{"compound": "rhombohedral Bi2Se3", "space_group": "R-3m", "method": "PBE+D3(BJ)", "a-axis lattice constant [angstrom]": 4.148, "lattice parameter c [angstrom]": 28.30, "crystal density [g cm⁻³]": 7.736, "⟨dNN⟩ [angstrom]": 2.903, "average bond length from Se to its 3 closest atoms [angstrom]": 2.930, "experiment": "a = 4.14 Å, density 7500 kg/m³"}
{"compound": "WMoN", "space_group": "R3m", "method": "DFT (PBEsol)", "a-axis lattice constant [angstrom]": 2.872, "lattice parameter c [angstrom]": 14.89, "crystal density [g cm⁻³]": 13.76, "⟨dNN⟩ [angstrom]": 2.138, "shortest interatomic contact [angstrom]": 2.137}
{"compound": "Si7Ge", "space_group": "R3", "system": "Sb substituting for Ge, 1 in 4", "method": "DFT (r2SCAN)", "a-axis lattice constant [angstrom]": 9.504, "lattice parameter c [angstrom]": 5.784, "mean dopant–neighbour distance over the 4 closest atoms [angstrom]": 2.608, "ΔV/V (per-atom volumes) [%]": 1.357}
{"compound": "ordered In0.2Ga0.8Sb", "space_group": "#8", "method": "DFT (PBEsol)", "a-axis lattice constant [angstrom]": 7.584, "lattice parameter b [angstrom]": 4.385, "lattice parameter c [angstrom]": 18.11}
{"compound": "ordered Mo0.5W0.5Se2", "space_group": "#164", "method": "PBE+D3(BJ)", "a-axis lattice constant [angstrom]": 3.279, "lattice parameter c [angstrom]": 25.52}
{"compound": "AgHf2Sb3", "space_group": "#115", "method": "DFT (PBEsol)", "a-axis lattice constant [angstrom]": 3.952, "lattice parameter c [angstrom]": 8.483}
{"compound": "ordered GaP0.75As0.25", "space_group": "#38", "system": "zinc dopant on a gallium site (next to 2 As and 2 P), sublattice concentration 1/16", "method": "DFT (r2SCAN)", "a-axis lattice constant [angstrom]": 3.862, "lattice parameter b [angstrom]": 7.796, "lattice parameter c [angstrom]": 11.05, "mean dopant–neighbour distance over the 4 closest atoms [angstrom]": 2.384, "ΔV/V (per-atom volumes) [%]": -0.233}
{"compound": "HfTi3O8", "space_group": "P2", "method": "DFT (PBE)", "a-axis lattice constant [angstrom]": 4.671, "lattice parameter b [angstrom]": 5.630, "lattice parameter c [angstrom]": 5.009}
{"compound": "WMoS3Se", "space_group": "#160", "system": "arsenic dopant on a selenium site, -1.5% biaxial strain in the (0001) plane (indexed on the ordered cell), 1 in 4", "method": "rev-vdW-DF2", "a-axis lattice constant [angstrom]": 3.157, "lattice parameter c [angstrom]": 37.70, "mean dopant–neighbour distance over the 3 closest atoms [angstrom]": 2.574, "ΔV/V (per-atom volumes) [%]": -0.292}
{"compound": "Ba2SnTiO6", "space_group": "#38", "method": "DFT (PBEsol)", "a-axis lattice constant [angstrom]": 8.036, "lattice parameter b [angstrom]": 5.768, "lattice parameter c [angstrom]": 5.793}
{"compound": "CuAl7", "space_group": "P2/m", "method": "DFT (PBEsol)", "a-axis lattice constant [angstrom]": 4.791, "lattice parameter b [angstrom]": 2.854, "lattice parameter c [angstrom]": 9.187}
{"compound": "Nb2C", "space_group": "#164", "method": "DFT (PBE)", "a-axis lattice constant [angstrom]": 3.136, "lattice parameter c [angstrom]": 4.986, "crystal density [g cm⁻³]": 7.738, "⟨dNN⟩ [angstrom]": 2.197, "shortest interatomic contact [angstrom]": 2.197, "experiment": "a = 3.122, c = 4.964 Å (Mo2C type), density 7.85 g/cm³ (Mo2C type, x-ray)"}